Relaxed structures from a DFT study of these cases:
- an N vacancy with added 2 H near the interface of pseudomorphic Al0.25Ga0.75N on GaN(0001)
- an N vacancy near the interface of pseudomorphic Al0.25Ga0.75N on GaN(0001)

They can include metastable forms and reference structures, such as a clean host or a free molecule. Learned potentials proposed many of the starting structures, and made any amorphous part.

A periodic cell (Al20Ga140H2N159, charge +2, net moment 1 μB), relaxed in r2SCAN:
321
Lattice="12.7344 0 0 0 11.0283 0 0 0 25.7721" pbc="T T T"
N 0 1.84 0.727
N 3.183 1.837 0.682
N 6.367 1.84 0.725
N 9.551 1.838 0.68
N 1.59 4.593 0.726
N 4.777 4.593 0.725
N 7.957 4.593 0.724
N 11.144 4.593 0.726
N 0 7.351 0.681
N 3.183 7.353 0.725
N 6.367 7.351 0.677
N 9.551 7.353 0.724
N 1.593 10.108 0.727
N 4.773 10.108 0.726
N 7.96 10.107 0.724
N 11.141 10.107 0.726
Ga 1.596 0.922 1.348
Ga 4.77 0.922 1.347
Ga 7.963 0.922 1.346
Ga 11.137 0.922 1.347
Ga 3.184 3.67 1.347
Ga 9.55 3.67 1.347
Ga 1.586 6.436 1.347
Ga 4.781 6.436 1.346
Ga 7.953 6.436 1.346
Ga 11.147 6.435 1.347
Ga -0.001 9.184 1.347
Ga 6.367 9.183 1.345
Ga -0.001 3.676 1.36
Ga 6.367 3.676 1.358
Ga 3.183 9.19 1.358
Ga 9.55 9.19 1.357
N 1.591 0.925 3.306
N 4.771 0.925 3.305
N 7.959 0.925 3.303
N 11.139 0.926 3.305
N 3.182 3.678 3.306
N 6.366 3.68 3.31
N 9.549 3.678 3.304
N 12.733 3.68 3.314
N 1.589 6.438 3.305
N 4.776 6.438 3.303
N 7.955 6.438 3.303
N 11.142 6.438 3.305
N 3.181 9.195 3.312
N 6.365 9.192 3.302
N 9.549 9.194 3.31
N 12.733 9.193 3.306
Ga 3.182 1.842 3.938
Ga 6.366 1.842 3.932
Ga 9.548 1.843 3.936
Ga 12.732 1.842 3.934
Ga 1.592 4.6 3.932
Ga 4.774 4.601 3.932
Ga 7.958 4.6 3.931
Ga 11.139 4.6 3.933
Ga 3.184 7.356 3.93
Ga 6.365 7.357 3.934
Ga 9.548 7.356 3.931
Ga 12.732 7.357 3.934
Ga 1.59 10.116 3.933
Ga 4.775 10.114 3.931
Ga 7.955 10.115 3.93
Ga 11.14 10.115 3.93
N 3.18 1.847 5.901
N 6.364 1.848 5.893
N 9.547 1.847 5.897
N 12.731 1.849 5.9
N 1.59 4.604 5.897
N 4.774 4.604 5.893
N 7.957 4.602 5.893
N 11.139 4.605 5.897
N 3.183 7.362 5.892
N 6.364 7.361 5.893
N 9.546 7.361 5.892
N 12.732 7.361 5.895
N 1.59 10.122 5.897
N 4.774 10.119 5.891
N 7.953 10.12 5.89
N 11.139 10.121 5.891
Ga 1.587 0.931 6.521
Ga 4.775 0.927 6.516
Ga 7.953 0.928 6.517
Ga 11.137 0.929 6.517
Ga 3.185 3.687 6.514
Ga 6.366 3.685 6.518
Ga 9.546 3.685 6.518
Ga 12.731 3.689 6.514
Ga 1.592 6.445 6.511
Ga 4.774 6.442 6.516
Ga 7.954 6.44 6.514
Ga 11.137 6.445 6.513
Ga 3.184 9.2 6.513
Ga 6.364 9.199 6.515
Ga 9.544 9.202 6.51
Ga 12.729 9.202 6.508
N 1.581 0.939 8.5
N 4.773 0.931 8.48
N 7.952 0.933 8.48
N 11.137 0.934 8.487
N 3.185 3.692 8.482
N 6.366 3.688 8.485
N 9.548 3.687 8.486
N 12.73 3.698 8.493
N 1.593 6.45 8.477
N 4.773 6.445 8.481
N 7.951 6.441 8.476
N 11.136 6.452 8.482
N 3.182 9.204 8.481
N 6.361 9.201 8.478
N 9.542 9.209 8.473
N 12.728 9.207 8.472
Ga 9.54 1.848 9.105
Ga 3.19 1.855 9.092
Ga 6.363 1.851 9.107
Ga 12.716 1.862 9.095
Ga 1.599 4.616 9.084
Ga 4.779 4.611 9.105
Ga 7.957 4.607 9.109
Ga 11.13 4.617 9.089
Ga 0.001 7.371 9.082
Ga 3.188 7.366 9.099
Ga 6.364 7.365 9.102
Ga 9.533 7.372 9.086
Ga 1.587 10.114 9.08
Ga 4.777 10.124 9.103
Ga 7.948 10.124 9.101
Ga 11.134 10.119 9.095
N 0.006 7.378 11.046
N 9.528 7.377 11.045
N 9.542 1.845 11.068
N 3.178 1.854 11.066
N 6.356 1.852 11.072
N 12.711 1.883 11.109
N 1.609 4.626 11.072
N 4.778 4.61 11.075
N 7.968 4.604 11.078
N 11.129 4.634 11.086
N 3.187 7.371 11.068
N 6.365 7.364 11.064
N 1.582 10.115 11.063
N 4.774 10.129 11.071
N 7.942 10.127 11.063
N 11.137 10.119 11.061
Ga 1.582 0.915 11.576
Ga 0 3.751 11.631
Ga 11.129 6.495 11.629
Ga 4.773 0.933 11.704
Ga 7.942 0.929 11.697
Ga 11.115 0.916 11.699
Ga 3.2 3.693 11.694
Ga 6.373 3.688 11.698
Ga 9.547 3.676 11.707
Ga 4.78 6.449 11.696
Ga 7.952 6.443 11.696
Ga 1.594 6.472 11.686
Ga 3.191 9.207 11.675
Ga 6.361 9.197 11.702
Ga 9.527 9.21 11.679
Ga 12.721 9.207 11.68
H 1.51 2.162 13.307
N 1.562 1.179 13.633
N 11.154 6.703 13.586
N 3.179 9.234 13.636
N 9.499 9.205 13.631
N 11.028 0.829 13.659
N 4.736 0.949 13.674
N 7.944 0.927 13.662
N 9.586 3.59 13.668
N 3.166 3.658 13.673
N 6.381 3.688 13.652
N 7.923 6.441 13.663
N 1.567 6.502 13.655
N 4.801 6.464 13.663
N 0.004 9.199 13.658
N 6.348 9.151 13.668
H 11.062 5.755 13.94
Al 9.493 1.774 14.281
Al 3.264 1.879 14.345
Ga 6.363 1.853 14.298
Ga 4.798 4.619 14.295
Ga 7.999 4.594 14.298
Ga 1.61 4.676 14.287
Al 0.033 7.407 14.281
Ga 3.21 7.371 14.294
Al 6.364 7.351 14.276
Ga 9.467 7.411 14.299
Ga 1.591 9.993 14.34
Ga 11.091 10.046 14.307
Ga 4.787 10.124 14.302
Ga 7.922 10.114 14.296
Ga 11.398 3.872 14.373
Ga 12.529 1.701 14.461
N 3.193 1.826 16.201
N 9.553 1.807 16.172
N 6.369 1.865 16.249
N 11.216 4.517 16.217
N 1.554 4.554 16.224
N 4.81 4.571 16.243
N 7.943 4.56 16.244
N 0.007 7.345 16.156
N 6.37 7.339 16.167
N 3.184 7.382 16.24
N 9.551 7.366 16.236
N 1.627 10.087 16.241
N 4.747 10.085 16.249
N 7.987 10.076 16.247
N 11.103 10.06 16.254
N 0.005 1.798 16.356
Ga 11.154 6.404 16.82
Ga 1.63 0.897 16.913
Ga 4.789 0.908 16.886
Ga 7.957 0.904 16.873
Ga 11.098 0.872 16.924
Al 0.025 3.638 16.904
Ga 9.552 3.643 16.861
Ga 3.198 3.665 16.873
Al 6.375 3.666 16.857
Ga 1.586 6.431 16.863
Ga 4.789 6.43 16.866
Ga 7.951 6.418 16.864
Al 3.201 9.177 16.868
Ga 6.369 9.167 16.867
Al 9.539 9.165 16.868
Ga 12.72 9.168 16.882
N 6.371 3.665 18.74
N 3.184 9.178 18.744
N 9.55 9.172 18.747
N 1.638 0.917 18.84
N 4.748 0.926 18.823
N 7.993 0.924 18.817
N 11.104 0.913 18.848
N 3.186 3.628 18.812
N 9.56 3.621 18.805
N 0.014 3.656 18.767
N 1.562 6.435 18.803
N 4.81 6.442 18.809
N 7.928 6.437 18.808
N 11.181 6.427 18.777
N 0.004 9.137 18.815
N 6.367 9.139 18.812
Ga 0.004 1.822 19.448
Al 3.194 1.828 19.441
Ga 6.373 1.837 19.436
Al 9.546 1.825 19.441
Ga 1.596 4.581 19.444
Ga 4.789 4.583 19.431
Ga 7.957 4.579 19.427
Ga 11.152 4.577 19.431
Al -0.001 7.33 19.419
Ga 3.188 7.346 19.431
Al 6.371 7.34 19.426
Ga 9.556 7.337 19.421
Ga 1.603 10.084 19.449
Ga 4.774 10.093 19.437
Ga 7.965 10.091 19.434
Ga 11.132 10.079 19.449
N 3.187 1.831 21.318
N 9.551 1.83 21.317
N 0 7.339 21.3
N 6.37 7.342 21.307
N 0.002 1.863 21.388
N 6.37 1.867 21.382
N 1.563 4.567 21.384
N 4.811 4.567 21.377
N 7.93 4.566 21.374
N 11.178 4.566 21.376
N 3.184 7.38 21.376
N 9.556 7.377 21.37
N 1.626 10.077 21.388
N 4.743 10.08 21.382
N 7.994 10.08 21.38
N 11.112 10.075 21.388
Ga 1.603 0.913 21.999
Ga 4.772 0.914 21.996
Ga 7.966 0.913 21.996
Ga 11.136 0.912 21.997
Al 0.002 3.667 21.994
Ga 3.189 3.661 21.998
Al 6.37 3.668 21.991
Ga 9.552 3.66 21.994
Ga 1.586 6.429 21.994
Ga 4.785 6.428 21.991
Ga 7.955 6.427 21.988
Ga 11.151 6.426 21.992
Ga 0.001 9.167 21.997
Al 3.187 9.179 21.996
Ga 6.369 9.172 21.993
Al 9.55 9.176 21.992
N 1.628 0.933 23.946
N 4.742 0.933 23.944
N 7.994 0.933 23.944
N 11.108 0.932 23.945
N 3.185 3.631 23.945
N 9.552 3.631 23.942
N 0.001 3.671 23.88
N 6.368 3.671 23.878
N 1.557 6.448 23.942
N 4.811 6.448 23.94
N 7.925 6.447 23.938
N 11.179 6.447 23.94
N 0.001 9.143 23.944
N 6.368 9.145 23.941
N 3.185 9.184 23.881
N 9.55 9.182 23.879
Ga 0.001 1.837 24.549
Ga 6.368 1.838 24.548
Ga 1.588 4.588 24.549
Ga 4.781 4.589 24.548
Ga 7.956 4.588 24.547
Ga 11.148 4.588 24.549
Ga 3.185 7.351 24.548
Ga 9.551 7.35 24.547
Ga 1.597 10.101 24.549
Ga 4.773 10.102 24.549
Ga 7.963 10.101 24.547
Ga 11.138 10.1 24.548
Al 3.185 1.833 24.558
Al 9.551 1.833 24.556
Al 0 7.346 24.558
Al 6.368 7.347 24.554

A periodic cell (Al20Ga140H2N159, charge +2, net moment 1 μB), relaxed in r2SCAN:
321
Lattice="12.7344 0 0 0 11.0283 0 0 0 25.7721" pbc="T T T"
N 0.002 1.833 0.724
N 3.186 1.831 0.676
N 6.37 1.833 0.721
N 9.554 1.831 0.678
N 1.592 4.587 0.723
N 4.78 4.587 0.721
N 7.96 4.587 0.723
N 11.147 4.587 0.724
N 0.002 7.344 0.677
N 3.186 7.346 0.721
N 6.37 7.344 0.677
N 9.554 7.346 0.724
N 1.596 10.101 0.722
N 4.777 10.101 0.719
N 7.963 10.101 0.722
N 11.143 10.101 0.724
Ga 1.6 0.914 1.343
Ga 4.774 0.914 1.34
Ga 7.967 0.914 1.342
Ga 11.14 0.914 1.345
Ga 3.187 3.663 1.342
Ga 9.554 3.663 1.345
Ga 1.589 6.428 1.344
Ga 4.784 6.428 1.343
Ga 7.957 6.428 1.346
Ga 11.151 6.428 1.346
Ga 0.003 9.175 1.342
Ga 6.37 9.177 1.341
Ga 0.003 3.668 1.357
Ga 6.371 3.669 1.355
Ga 3.188 9.182 1.352
Ga 9.553 9.181 1.355
N 1.601 0.907 3.302
N 4.783 0.908 3.297
N 7.969 0.908 3.3
N 11.147 0.908 3.304
N 0.007 3.663 3.313
N 3.191 3.664 3.3
N 6.377 3.665 3.309
N 9.559 3.664 3.303
N 1.596 6.421 3.303
N 4.786 6.422 3.3
N 7.966 6.421 3.304
N 11.152 6.42 3.304
N 0.006 9.172 3.299
N 3.193 9.176 3.305
N 6.376 9.176 3.298
N 9.557 9.174 3.308
Ga 0.007 1.823 3.929
Ga 3.195 1.828 3.926
Ga 6.377 1.826 3.927
Ga 9.556 1.829 3.932
Ga 1.6 4.583 3.931
Ga 4.784 4.583 3.928
Ga 7.97 4.583 3.934
Ga 11.15 4.583 3.935
Ga 0.006 7.337 3.937
Ga 3.192 7.337 3.927
Ga 6.376 7.34 3.931
Ga 9.56 7.336 3.934
Ga 1.599 10.092 3.921
Ga 4.786 10.097 3.923
Ga 7.966 10.097 3.928
Ga 11.15 10.093 3.923
N 0.012 1.815 5.897
N 3.201 1.826 5.886
N 6.382 1.824 5.887
N 9.559 1.829 5.894
N 1.602 4.578 5.896
N 4.789 4.579 5.89
N 7.978 4.578 5.898
N 11.158 4.577 5.901
N 0.009 7.33 5.9
N 3.196 7.33 5.889
N 6.382 7.337 5.89
N 9.567 7.33 5.899
N 1.604 10.082 5.881
N 4.79 10.094 5.883
N 7.973 10.094 5.89
N 11.152 10.085 5.883
Ga 1.618 0.891 6.486
Ga 4.794 0.902 6.505
Ga 7.97 0.903 6.514
Ga 11.141 0.892 6.492
Ga 0.013 3.657 6.515
Ga 3.198 3.664 6.512
Ga 6.383 3.661 6.514
Ga 9.569 3.664 6.531
Ga 1.604 6.416 6.518
Ga 4.792 6.416 6.511
Ga 7.971 6.417 6.518
Ga 11.155 6.41 6.532
Ga 0.009 9.171 6.509
Ga 3.202 9.17 6.502
Ga 6.381 9.175 6.512
Ga 9.56 9.17 6.514
N 1.633 0.876 8.45
N 4.798 0.903 8.466
N 7.975 0.903 8.478
N 11.133 0.879 8.455
N 0.022 3.625 8.501
N 3.196 3.667 8.481
N 6.388 3.662 8.48
N 9.585 3.667 8.509
N 1.604 6.412 8.488
N 4.798 6.415 8.472
N 7.974 6.416 8.481
N 11.162 6.395 8.51
N 0.009 9.168 8.476
N 3.21 9.165 8.465
N 6.384 9.175 8.475
N 9.562 9.163 8.482
Ga 0.018 1.751 8.982
Ga 3.213 1.825 9.072
Ga 6.385 1.824 9.096
Ga 9.56 1.821 9.099
Ga 1.601 4.572 9.105
Ga 4.796 4.583 9.099
Ga 7.978 4.583 9.108
Ga 11.189 4.559 9.145
Ga 0.014 7.335 9.104
Ga 3.211 7.331 9.085
Ga 6.384 7.339 9.101
Ga 9.561 7.328 9.104
Ga 1.616 10.066 9.077
Ga 4.797 10.096 9.094
Ga 7.971 10.092 9.101
Ga 11.149 10.079 9.1
N 0.015 1.621 10.99
N 3.215 1.842 11.036
H 12.71 2.633 11.037
N 1.617 10.064 11.042
N 6.383 1.836 11.059
N 9.559 1.838 11.066
N 1.634 4.63 11.081
N 4.796 4.59 11.064
N 7.986 4.592 11.074
N 0.012 7.349 11.077
N 6.386 7.347 11.062
N 9.552 7.344 11.075
N 3.234 7.356 11.05
N 4.801 10.113 11.059
N 7.97 10.103 11.066
N 11.148 10.088 11.074
N 11.209 4.579 11.166
Ga 1.685 0.858 11.618
Ga 4.804 0.916 11.691
Ga 7.956 0.909 11.691
Ga 11.095 0.877 11.703
Ga 3.217 3.67 11.689
Ga 6.386 3.669 11.686
Ga 9.557 3.666 11.717
Ga 4.807 6.424 11.699
Ga 7.961 6.427 11.709
Ga 1.652 6.509 11.684
Ga 11.13 6.474 11.709
Ga 0.012 9.189 11.7
Ga 3.226 9.183 11.679
Ga 6.381 9.181 11.701
Ga 9.549 9.182 11.698
Ga 0.098 4.204 12.156
N 1.793 0.826 13.578
N 6.349 3.667 13.639
N 3.217 9.171 13.63
N 9.565 9.196 13.65
N 4.755 0.931 13.655
N 7.944 0.913 13.655
N 11.043 0.955 13.664
N 3.192 3.633 13.658
N 9.467 3.635 13.678
N 4.819 6.442 13.665
N 11.18 6.421 13.686
N 1.578 6.491 13.661
N 7.929 6.457 13.674
N 6.372 9.148 13.664
N -0.001 9.159 13.667
H 0.892 1.184 13.875
Al 3.242 1.845 14.283
Ga 6.351 1.835 14.293
Al 9.432 1.826 14.281
Ga 4.791 4.603 14.296
Ga 7.894 4.615 14.306
Ga 1.695 4.665 14.289
Ga 3.229 7.362 14.301
Al 6.368 7.358 14.28
Ga 9.531 7.371 14.308
Al 12.733 7.359 14.292
Ga 1.628 10.021 14.295
Ga 4.793 10.109 14.289
Ga 7.952 10.096 14.293
Ga 11.151 10.117 14.31
Ga 10.955 4.638 14.395
Ga 12.113 2.328 14.475
N 3.168 1.847 16.157
N 9.529 1.848 16.168
N 6.35 1.88 16.244
N 1.529 4.586 16.206
N 4.786 4.583 16.243
N 3.178 7.395 16.245
N 6.357 7.357 16.17
N 12.723 7.366 16.174
N 1.615 10.1 16.232
N 4.737 10.098 16.239
N 7.98 10.098 16.244
N 12.691 1.92 16.255
N 7.903 4.586 16.254
N 11.133 4.61 16.305
N 9.538 7.401 16.251
N 11.104 10.104 16.252
Ga 1.583 0.933 16.83
Ga 4.758 0.922 16.863
Ga 7.937 0.921 16.871
Ga 11.094 0.914 16.894
Ga 3.173 3.67 16.859
Al 6.345 3.679 16.864
Ga 9.501 3.667 16.898
Al 12.716 3.721 16.901
Ga 4.777 6.443 16.868
Ga 7.937 6.447 16.873
Ga 1.576 6.462 16.863
Ga 11.133 6.484 16.895
Al 3.182 9.2 16.859
Ga 6.357 9.186 16.863
Al 9.535 9.202 16.863
Ga 12.728 9.198 16.869
N 6.352 3.681 18.744
N 3.173 9.198 18.738
N 9.541 9.199 18.744
N 4.727 0.944 18.806
N 7.979 0.944 18.813
N 11.095 0.947 18.822
N 1.604 0.95 18.78
N 3.165 3.647 18.799
N 9.534 3.643 18.829
N 12.724 3.695 18.76
N 1.549 6.457 18.803
N 4.799 6.457 18.811
N 7.917 6.458 18.816
N 11.165 6.467 18.829
N 6.357 9.158 18.81
N 12.726 9.161 18.81
Al 3.167 1.844 19.414
Al 9.533 1.842 19.44
Ga 6.352 1.85 19.43
Ga 12.725 1.854 19.431
Ga 1.581 4.604 19.441
Ga 4.768 4.598 19.428
Ga 7.933 4.6 19.439
Ga 11.131 4.605 19.443
Ga 3.177 7.367 19.427
Al 6.357 7.359 19.427
Ga 9.536 7.371 19.439
Al 12.729 7.362 19.432
Ga 1.589 10.118 19.422
Ga 4.76 10.111 19.427
Ga 7.953 10.11 19.431
Ga 11.127 10.107 19.436
N 3.173 1.841 21.296
N 9.543 1.84 21.315
N 6.36 7.354 21.308
N 12.731 7.356 21.31
N 6.358 1.878 21.376
N 12.727 1.879 21.375
N 1.553 4.58 21.381
N 4.799 4.577 21.374
N 7.917 4.579 21.382
N 11.167 4.58 21.384
N 3.176 7.393 21.373
N 9.543 7.394 21.383
N 1.619 10.097 21.37
N 4.736 10.093 21.373
N 7.985 10.092 21.378
N 11.104 10.092 21.38
Ga 1.592 0.926 21.989
Ga 4.759 0.925 21.985
Ga 7.956 0.923 21.993
Ga 11.129 0.925 21.993
Ga 3.177 3.668 21.99
Al 6.358 3.677 21.99
Ga 9.541 3.671 21.995
Al 12.728 3.679 21.991
Ga 1.581 6.441 21.993
Ga 4.775 6.439 21.988
Ga 7.944 6.44 21.993
Ga 11.144 6.442 21.994
Al 3.177 9.193 21.985
Ga 6.36 9.184 21.989
Al 9.544 9.193 21.993
Ga 12.731 9.186 21.99
N 1.624 0.937 23.937
N 4.737 0.937 23.935
N 7.99 0.937 23.941
N 11.106 0.937 23.941
N 3.181 3.633 23.938
N 9.548 3.634 23.942
N 6.364 3.674 23.876
N 12.732 3.674 23.877
N 1.555 6.451 23.94
N 4.808 6.451 23.937
N 7.922 6.451 23.941
N 11.176 6.452 23.941
N 6.364 9.148 23.938
N 12.733 9.148 23.939
N 3.18 9.188 23.872
N 9.549 9.188 23.879
Ga 6.364 1.84 24.543
Ga 12.733 1.84 24.546
Ga 1.586 4.59 24.545
Ga 4.777 4.59 24.544
Ga 7.952 4.59 24.546
Ga 11.145 4.59 24.546
Ga 3.183 7.354 24.544
Ga 9.549 7.354 24.546
Ga 1.595 10.105 24.544
Ga 4.769 10.104 24.541
Ga 7.96 10.104 24.545
Ga 11.137 10.104 24.546
Al 3.182 1.835 24.552
Al 9.549 1.835 24.554
Al -0.001 7.349 24.554
Al 6.365 7.349 24.553

A periodic cell (Al20Ga140H2N159, charge +2, net moment 1 μB), relaxed in r2SCAN:
321
Lattice="12.7344 0 0 0 11.0283 0 0 0 25.7721" pbc="T T T"
N 3.174 1.836 0.677
N 6.357 1.837 0.719
N 9.542 1.835 0.674
N 12.727 1.837 0.722
N 1.58 4.591 0.722
N 4.766 4.591 0.721
N 7.947 4.59 0.719
N 11.136 4.591 0.721
N 3.174 7.35 0.722
N 6.356 7.349 0.674
N 12.726 7.348 0.675
N 9.543 7.35 0.718
N 1.585 10.106 0.723
N 4.764 10.105 0.721
N 7.951 10.105 0.716
N 11.133 10.105 0.718
Ga 1.588 0.919 1.344
Ga 4.76 0.918 1.342
Ga 7.953 0.918 1.336
Ga 11.129 0.918 1.339
Ga 3.173 3.667 1.343
Ga 9.54 3.668 1.339
Ga 1.578 6.432 1.343
Ga 4.769 6.432 1.344
Ga 7.943 6.434 1.337
Ga 11.139 6.433 1.341
Ga 6.357 9.181 1.34
Ga 9.54 9.188 1.347
Ga 12.725 9.18 1.339
Ga 6.354 3.673 1.352
Ga 12.725 3.673 1.355
Ga 3.175 9.185 1.355
N 1.579 0.915 3.305
N 4.754 0.914 3.3
N 7.94 0.914 3.292
N 11.126 0.913 3.297
N 3.163 3.67 3.302
N 6.343 3.671 3.305
N 9.531 3.67 3.297
N 12.717 3.67 3.311
N 1.574 6.425 3.302
N 4.757 6.427 3.304
N 7.937 6.431 3.293
N 11.129 6.43 3.301
N 3.168 9.18 3.309
N 6.349 9.183 3.297
N 9.533 9.187 3.3
N 12.72 9.18 3.297
Ga 3.169 1.837 3.935
Ga 6.348 1.831 3.925
Ga 9.53 1.829 3.917
Ga 12.718 1.831 3.928
Ga 1.575 4.59 3.934
Ga 4.751 4.589 3.935
Ga 7.935 4.593 3.918
Ga 11.123 4.59 3.925
Ga 3.164 7.342 3.936
Ga 6.347 7.348 3.929
Ga 9.529 7.348 3.917
Ga 12.723 7.346 3.931
Ga 1.576 10.101 3.925
Ga 4.758 10.104 3.928
Ga 7.939 10.104 3.922
Ga 11.127 10.1 3.919
N 3.164 1.84 5.899
N 6.341 1.831 5.886
N 9.522 1.825 5.873
N 12.712 1.827 5.897
N 1.562 4.585 5.901
N 4.737 4.586 5.901
N 7.921 4.592 5.876
N 11.113 4.589 5.894
N 3.154 7.337 5.903
N 6.339 7.346 5.889
N 9.52 7.349 5.876
N 12.723 7.343 5.894
N 1.573 10.097 5.886
N 4.751 10.102 5.89
N 7.933 10.103 5.883
N 11.122 10.093 5.88
Ga 1.581 0.903 6.498
Ga 4.753 0.911 6.516
Ga 7.929 0.91 6.507
Ga 11.108 0.902 6.487
Ga 3.147 3.673 6.541
Ga 6.333 3.668 6.511
Ga 9.505 3.663 6.48
Ga 12.706 3.668 6.51
Ga 1.568 6.414 6.538
Ga 4.752 6.425 6.519
Ga 7.931 6.428 6.505
Ga 11.115 6.443 6.487
Ga 3.164 9.178 6.516
Ga 6.343 9.184 6.512
Ga 9.524 9.185 6.504
Ga 12.715 9.183 6.51
N 9.484 3.658 8.437
N 11.111 6.455 8.446
N 1.585 0.897 8.463
N 4.749 0.912 8.48
N 7.927 0.913 8.47
N 11.097 0.894 8.451
N 3.119 3.678 8.526
N 6.319 3.668 8.476
N 12.673 3.654 8.505
N 1.559 6.392 8.525
N 4.75 6.424 8.482
N 7.929 6.428 8.468
N 3.163 9.17 8.483
N 6.343 9.184 8.474
N 9.521 9.189 8.47
N 12.714 9.181 8.478
Ga 12.703 1.781 9.001
Ga 11.055 4.612 8.982
Ga 3.165 1.829 9.106
Ga 6.34 1.831 9.101
Ga 9.517 1.83 9.078
Ga 4.736 4.592 9.109
Ga 7.909 4.593 9.086
Ga 3.162 7.332 9.109
Ga 6.341 7.349 9.1
Ga 12.708 7.345 9.098
Ga 9.512 7.356 9.086
Ga 1.577 10.089 9.096
Ga 4.756 10.101 9.102
Ga 7.93 10.108 9.097
Ga 11.115 10.091 9.093
Ga 1.51 4.558 9.18
N 10.909 4.713 10.935
N 12.733 1.669 10.991
N 9.537 1.841 11.049
N 3.182 1.839 11.076
N 6.354 1.838 11.066
H 0.024 2.678 11.121
N 4.749 4.601 11.073
N 7.907 4.605 11.052
N 3.177 7.337 11.076
N 12.724 7.349 11.069
N 6.349 7.356 11.062
N 9.51 7.375 11.053
N 1.589 10.086 11.067
N 4.768 10.108 11.067
N 7.938 10.12 11.061
N 11.13 10.101 11.064
H 11.76 4.208 11.166
N 1.511 4.548 11.239
Ga 1.64 0.873 11.688
Ga 4.779 0.91 11.707
Ga 7.939 0.918 11.698
Ga 11.09 0.895 11.689
Ga 3.209 3.664 11.735
Ga 6.341 3.674 11.688
Ga 9.457 3.663 11.681
Ga 4.776 6.433 11.712
Ga 7.932 6.439 11.694
Ga 1.593 6.465 11.72
Ga 11.099 6.506 11.676
Ga 3.191 9.18 11.688
Ga 6.358 9.189 11.702
Ga 9.521 9.203 11.681
Ga 12.725 9.191 11.7
Ga 0.345 3.975 12.714
N 9.528 3.634 13.641
N 6.403 3.67 13.637
N 11.185 6.472 13.644
N 3.203 9.201 13.641
N 9.556 9.201 13.634
N 1.654 0.949 13.655
N 4.766 0.933 13.67
N 8.005 0.938 13.66
N 11.124 0.949 13.654
N 3.309 3.633 13.7
N 1.591 6.467 13.698
N 4.828 6.459 13.676
N 7.939 6.456 13.661
N 0.012 9.158 13.668
N 6.38 9.16 13.666
Al 3.236 1.838 14.302
Ga 6.386 1.838 14.293
Al 9.547 1.839 14.278
Ga 4.869 4.613 14.316
Ga 7.95 4.61 14.295
Ga 11.014 4.657 14.268
Al 0.018 7.361 14.294
Ga 3.235 7.385 14.311
Al 6.385 7.367 14.28
Ga 9.534 7.377 14.291
Ga 1.617 10.079 14.299
Ga 4.801 10.115 14.296
Ga 7.962 10.117 14.291
Ga 11.141 10.083 14.293
Ga 0.024 1.64 14.354
Ga 1.872 4.675 14.447
N 3.207 1.843 16.183
N 9.569 1.843 16.16
N 0.023 1.885 16.231
N 6.387 1.88 16.244
N 7.955 4.583 16.241
N 11.211 4.574 16.183
N 0.02 7.36 16.174
N 6.388 7.358 16.169
N 9.571 7.391 16.236
N 1.639 10.101 16.243
N 4.763 10.096 16.246
N 8.007 10.096 16.241
N 11.127 10.101 16.238
N 1.618 4.594 16.311
N 4.842 4.587 16.262
N 3.207 7.399 16.255
Al 0.03 3.69 16.846
Ga 1.641 0.922 16.88
Ga 4.799 0.92 16.87
Ga 7.978 0.923 16.861
Ga 11.132 0.924 16.871
Ga 3.248 3.657 16.909
Al 6.398 3.678 16.867
Ga 9.567 3.666 16.856
Ga 4.809 6.447 16.876
Ga 7.968 6.443 16.863
Ga 11.169 6.45 16.855
Ga 1.609 6.476 16.897
Ga 0.013 9.194 16.868
Al 3.207 9.201 16.865
Ga 6.385 9.187 16.863
Al 9.562 9.196 16.855
N 0.014 3.681 18.723
N 6.387 3.679 18.746
N 3.195 9.197 18.745
N 9.566 9.193 18.736
N 1.637 0.944 18.813
N 4.758 0.941 18.814
N 8.008 0.942 18.806
N 11.125 0.944 18.805
N 3.207 3.639 18.836
N 9.572 3.643 18.796
N 11.19 6.45 18.796
N 1.573 6.462 18.827
N 4.822 6.457 18.818
N 7.941 6.456 18.807
N 0.011 9.157 18.809
N 6.381 9.156 18.81
Al 3.202 1.837 19.437
Ga 6.383 1.847 19.43
Al 9.563 1.843 19.421
Ga 0.013 1.852 19.428
Ga 1.6 4.595 19.43
Ga 4.806 4.599 19.44
Ga 7.971 4.596 19.426
Ga 11.164 4.594 19.426
Al 0.009 7.357 19.428
Ga 3.202 7.368 19.438
Al 6.382 7.358 19.427
Ga 9.563 7.362 19.423
Ga 1.609 10.107 19.433
Ga 4.785 10.108 19.431
Ga 7.978 10.109 19.425
Ga 11.147 10.108 19.428
N 3.19 1.837 21.313
N 9.559 1.841 21.301
N 0.004 7.354 21.306
N 6.375 7.354 21.307
N 0.007 1.879 21.372
N 6.375 1.877 21.377
N 1.565 4.577 21.375
N 4.817 4.579 21.383
N 7.936 4.577 21.373
N 11.184 4.577 21.37
N 3.191 7.393 21.381
N 9.559 7.391 21.37
N 1.63 10.092 21.377
N 4.749 10.091 21.377
N 7.999 10.092 21.373
N 11.116 10.093 21.373
Ga 1.603 0.924 21.991
Ga 4.776 0.922 21.991
Ga 7.973 0.924 21.986
Ga 11.141 0.925 21.986
Al 0.006 3.678 21.989
Ga 3.19 3.669 21.99
Al 6.376 3.677 21.989
Ga 9.558 3.67 21.987
Ga 1.59 6.439 21.988
Ga 4.79 6.44 21.992
Ga 7.959 6.438 21.986
Ga 11.154 6.438 21.988
Ga 0.004 9.184 21.989
Al 3.189 9.192 21.991
Ga 6.374 9.184 21.987
Al 9.556 9.191 21.984
N 1.624 0.938 23.939
N 4.739 0.938 23.939
N 7.993 0.939 23.935
N 11.107 0.939 23.935
N 3.182 3.635 23.938
N 9.551 3.635 23.936
N 6.367 3.675 23.875
N 12.733 3.675 23.875
N 1.555 6.452 23.937
N 4.809 6.453 23.939
N 7.923 6.452 23.936
N 11.176 6.451 23.936
N -0.001 9.149 23.938
N 6.366 9.149 23.936
N 3.182 9.19 23.877
N 9.55 9.189 23.871
Ga 6.366 1.842 24.542
Al 9.549 1.837 24.549
Ga 12.733 1.842 24.544
Ga 1.586 4.592 24.544
Ga 4.777 4.592 24.543
Ga 7.953 4.592 24.541
Ga 11.145 4.592 24.543
Ga 3.181 7.356 24.544
Ga 9.549 7.355 24.541
Ga 1.594 10.106 24.545
Ga 4.77 10.106 24.544
Ga 7.961 10.106 24.539
Ga 11.137 10.106 24.54
Al 3.181 1.837 24.552
Al 6.365 7.351 24.55
Al 12.732 7.35 24.55
